DFT results

LDA gives the neutral point defect La_Ga (next to 7 Ga, 1 La and 6 Zn) in LaZn5Ga7 [C2] (relative to the pure elements, supercell of 26 atoms) (remark: doubtful: it includes the strain energy of another functional's geometry) a formation energy of -0.58 eV.